First-principles data

## PdBaSiGe2 (I4mm), (001) biaxial strain, ε = +2.25%
WC results
computed band gap E_g: 0.00 eV

## Nb2C (P-3m1), (11-20) biaxial strain, ε = +1%
PBEsol+DMFT results
computed band gap E_g: 0.00 eV
experiment: unstrained NbC0.5 (alloy, orthorhombic): band gap = 0 eV (a metal, no gap)

## In2CoAu3 (P3m1)
HSE06 results
remark: doubtful: it includes the strain energy of another functional's geometry
formation energy: 0.04 eV/atom

## IrSbP (P2_1/c), (001) biaxial strain, ε = -0.8%
SevenNet-0 (machine-learned potential) results
strain-induced change in total energy: 1.141 meV per atom
average in-plane stress (tensile positive): -1.170 GPa

## Pb4Pd7NiHf4 (P-43m)
r²SCAN results
formation energy: -0.45 eV/atom

## TiHfAsSb (P3m1), ordered P3m1 structure with 25% unlike-atom pairs
HSE06 results
remark: doubtful: it includes the strain energy of another functional's geometry
energy relative to the ordered P63mc structure: -62.88 meV per atom

## rhombohedral Bi (R-3m), +2.25% shear, axes [1-100] and [11-20]
r²SCAN results
remark: doubtful: the k-mesh, or the interpolation on it, may be too coarse
density of states N(E) averaged over approximately E_F ± 0.2 eV: 0.077 states/eV per atom

## Sn2AgAuCo (P3m1), AFM, alternating (0001) planes
GGA-PBEsol results
lattice parameter a: 4.350 angstrom
c lattice constant: 5.664 angstrom
ρ_calc: 10.75 g/cm^3
mean nearest-neighbour distance: 2.666 angstrom

## Bi2ScBa3O9 (P-3m1)
GGA-PBEsol results
volume: 15.2 Å³ per atom

## MoZrCN (R3m)
r²SCAN results
volume: 11.3 Å³ per atom

## Cr5Si (P-3m1), cell parameters taken from Fe5Si
PBEsol+DMFT results
computed band gap E_g: 0.00 eV

## Ga2Al2N3As (P3m1), uniaxially strained by -1.2% along [0001]
OFR2 results
volume: 13.3 Å³ per atom

## Mo3NbSe6Te2 (P3m1)
r2SCAN+rVV10 results
density of states N(E) averaged over approximately E_F ± 0.4 eV: 0.247 states/eV per atom

## CoCu3Ni4 (P4/mmm)
r²SCAN results
density of states N(E) averaged over approximately E_F ± 0.2 eV: 0.864 states/eV per atom
spin polarization ratio near the Fermi energy: -54.96 %
max. atomic spin moment m_s: 2.003 μB

## MnB4 (Pnnm), uniaxially strained by -0.75% along [001]
GGA-PBEsol results
lattice parameter a: 4.576 angstrom
unit-cell edge length b: 5.338 angstrom
c lattice constant: 2.897 angstrom
ρ_calc: 4.608 g/cm^3
mean nearest-neighbour distance: 1.769 angstrom
shortest Mn–X distance (X in the first shell): 2.003 angstrom
experiment: unstrained MnB4 (monoclinic): density = 4.45 g/cm³ (theoretical density)

## AlSb (P63/mmc)
PET-OMAD-S (machine-learned potential) results
ΔE (vs. Cm phase): -134.2 meV per atom